With GFN1-xTB (tight binding), we obtain for SnSi₄C₅ in Cm a Voigt–Reuss–Hill shear modulus of 121.8 GPa, a polycrystalline Young's modulus (Hill) of 302.4 GPa, a VRH Poisson's ratio of 0.241, an empirical Vickers hardness estimate of 18.39 GPa and a speed of sound (longitudinal, polycrystalline) of 9.259 km/s.
With DFT (PBEsol), we obtain for AgCuS in Cmcm (-1.5% biaxial strain in the (001) plane) (remark: doubtful: it relaxed to a cell whose proportions differ from the given one's by over 8%; without LO-TO splitting) a top zone-centre optical mode of 350 cm^-1.
With optB88-vdW, we obtain for Zr₂YNaO₆ in Amm2 (starting from the monoclinic Cm structure) a computed band gap of 3.45 eV.
With DFT (PBEsol), we obtain for ZnCdO₂ in P3m1 (biaxial ε∥ = -2.25%, (0001) plane) a lattice strain Δd/d0 of the (0001) planes of 2.120 %.